HSE06+D3 run on NbTaI6Br2 in C2, [010] axis strained by +1.5%, remaining dimensions unchanged finished: calculated min. direct gap = 1.140 eV, strain energy Es = 1.506 meV atom⁻¹, axial stress under uniaxial loading (tensile positive) = 0.942 GPa